Simulation summary

DFT-PBEsol gives Rh3Ni7 (space group C2/m) a d$_{min}$(Rh–first shell) of 2.493 Å and a longest Rh bond length in the first coordination shell of 2.578 Å.